Simulation summary

We ran RPBE//rev-vdW-DF2 on the reaction Ru(EtCp)(dmpd)* → Ru(cyclo[C(CHCH3)CHCHCHCH])(dmpd)* + H* on Ru(10-11) (dmpd: 2,4-dimethylpentadienyl) (remark: the reactant is unbound in this method, so this means little) and found that its activation barrier from the adsorbed reactant is 0.30 eV.